Calculated properties

[r²SCAN+U] MgMnO₈Se₂ (I-4m2): NN Se–O separation = 1.65 Å, NN Mg–O separation = 2.19 Å, NN Mn–O separation = 2.21 Å